Calculated properties

Within r2SCAN+rVV10, Cs2BaThS4 (space group P2/m, #10) is found to have a frequency of the highest phonon mode of 292 1/cm, a highest zone-center longitudinal optical phonon frequency of 292 1/cm, an average phonon frequency ⟨ω⟩ of 135 1/cm, a Debye temperature Θ_D based on the mean phonon frequency ⟨ω⟩ of 260 K, a widest gap in the phonon density of states of 18 1/cm and a phonon zero-point energy E_ZP of 25.2 meV/atom.
Rb2CdCl2F2 (space group I4/mmm, #139) was studied in r2SCAN+rVV10, where its frequency of the highest phonon mode equals 400 1/cm, its highest zone-center longitudinal optical phonon frequency equals 374 1/cm, its average phonon frequency ⟨ω⟩ equals 146 1/cm, its Debye temperature Θ_D based on the mean phonon frequency ⟨ω⟩ equals 280 K, its widest gap in the phonon density of states equals 7 1/cm and its phonon zero-point energy E_ZP equals 27.2 meV/atom.